DFT results

Crystal; Symmetry; Method; Lowest optical phonon at the zone centre (negative if imaginary) [cm⁻¹]
V4RhPt; F-43m; PET-OMat-S (machine-learned potential); 125.0